Calculated properties

We ran r2SCAN meta-GGA on HfRhSn (#216) and found that its volume is 21 Å³/atom. When Sc2Pb (P4/nmm) is calculated with BEEF-vdW, the volume is 25 Å³/atom.